formula, case, functional, remark, result
a-HfO2 slab with 6.7 surface OH per nm², "reaction O-H* + HfCp2Me2 → O-Hf(C5H5)Me2* + CpH (HfCp2Me2 = bis(cyclopentadienyl)dimethylhafnium) at a full inhibitor layer of (dimethylamino)trimethylsilane (bound by SiMe3(NMe2) + H* → SiC3H9* + C2H7N; 2.5 per nm²), at a gas pressure of 10 Pa, in a 1.19 nm² simulation cell", transition-state theory on HSE06-D3(BJ)//r2SCAN+rVV10, "not checked against measurements; from a constrained structure, not a true saddle; one patch of a glass that a learned potential made; with estimated vibrations", "lg(r_net / s⁻¹) per site, competing pathways excluded, T = 150 °C -22.6; lg(r_net / s⁻¹) per site, competing pathways excluded, T = 250 °C -18.8; lg(r_net / s⁻¹) per site, competing pathways excluded, T = 350 °C -16.2"
W in place of one Mo atom 1.1 Å below the Si-terminated tetragonal MoSi2(112) surface, -, BEEF-vdW on rescaled rev-vdW-DF2 geometries, the same calculation in rev-vdW-DF2 missed its lab check on pure metals, formation energy of substitutional W on the Mo site (referenced to the elemental solids) 0.50 eV; energy of segregation from the corresponding site 5.0 Å deep to this site (negative if favorable) 0.03 eV
cubic aluminum arsenide, substitutional H on the As site (HAs), DD-RSH-CAM, -, transition level ε(2+/0) measured from the VBM 0.96 eV; transition level ε(2+/0) measured down from the CBM 1.28 eV
tetragonal (P42/nmc) HfO2 with Y on 6.25% of the cation sites and Nb on 6.25% of the cation sites, "clamped to the polar phase's (001) plane at 0% biaxial strain, in its own lowest orientation, one quasi-random Hf28Y2Nb2O64 cell", HSE06 on r2SCAN+rVV10 geometries, "not checked against measurements; the tetragonal cell is distorted, and is tetragonal only on average", calculated electronic band gap (counting any defect levels) 4.90 eV